Calculated properties

We ran r2SCAN+rVV10 on Rb4Ce3ThS8 [R-3m] and found that its net magnetic moment is 0.00 μB per atom. When U3Ni5Al19 [Cmcm, #63] is calculated with r²SCAN, the net magnetic moment is 0.00 μB per atom. When BaAg2PuCl8 [P-1] is calculated with r2SCAN+rVV10, the net magnetic moment is 0.33 μB per atom. We ran r2SCAN+U+rVV10 on AgMoCl6 [R-3, #148] and found that its net magnetic moment is 0.12 μB per atom. When Rb3RuO3 [Cmcm, #63] is calculated with r²SCAN, the net magnetic moment is 0.00 μB per atom. When GaCrBr2F [P4/mmm] is calculated with r2SCAN+U, the net magnetic moment is 0.00 μB per atom. When CuZnMo2O8 [P1, #1] is calculated with r²SCAN, the net magnetic moment is 0.08 μB per atom. When La5Sn2OSe [P4/mmm] is calculated with r2SCAN+rVV10, the net magnetic moment is 0.12 μB per atom. We ran r²SCAN on MoPt9Zn2 [P4/mmm, #123] and found that its net magnetic moment is 0.03 μB per atom. When Mn5C2 [C2/c, #15] is calculated with r²SCAN, the net magnetic moment is 0.18 μB per atom. We ran r²SCAN on BaScOsO6 [P312, #149] and found that its net magnetic moment is 0.11 μB per atom. We ran r²SCAN on CoRuGaAl [F-43m, #216] and found that its net magnetic moment is 0.00 μB per atom. We ran r2SCAN+U on K2CeInBr8 [P2/m, #10] and found that its net magnetic moment is 0.08 μB per atom. We ran r²SCAN on Sr2HfRuO6 [Fm-3m, #225] and found that its net magnetic moment is 0.20 μB per atom. When MnPdTe3 [Pm, #6] is calculated with r2SCAN+rVV10, the net magnetic moment is 0.67 μB per atom. When MnH2Te2 [C2/m, #12] is calculated with r2SCAN+rVV10, the net magnetic moment is 0.62 μB per atom. We ran r2SCAN+U on BaTiF5 [C2/c, #15] and found that its net magnetic moment is 0.00 μB per atom. When Rb5As2I2 [Cmce, #64] is calculated with r2SCAN+rVV10, the net magnetic moment is 0.11 μB per atom. We ran r2SCAN+U+rVV10 on KNpVBr6 [P-31c] and found that its net magnetic moment is 0.00 μB per atom. When Fe(PO4)F [C2/c] is calculated with r2SCAN+U, the net magnetic moment is 0.00 μB per atom. When Ra2NpO2(PO4)2 [C2/m] is calculated with r²SCAN, the net magnetic moment is 0.07 μB per atom. We ran r²SCAN on Zr6Co2Cu [Immm, #71] and found that its net magnetic moment is 0.00 μB per atom. When V2RuPt [C2/m, #12] is calculated with r²SCAN, the net magnetic moment is 0.00 μB per atom. When GdLuS3 [Cmcm] is calculated with r²SCAN, the net magnetic moment is 1.40 μB per atom.